Crystal  System  measured  Method  Calculated largest spacing between adjacent energy levels near the Fermi level [eV]  Calculated energy of the lowest unoccupied state relative to the highest occupied state [eV]
CuAu-ordered Ga2PAs  neutral Cu(i), 32-atom cell  undoped GaP0.5As0.5 (alloy, F-43m): band gap = 2.05 eV  PBEsol+D3(BJ)  0.754  0.000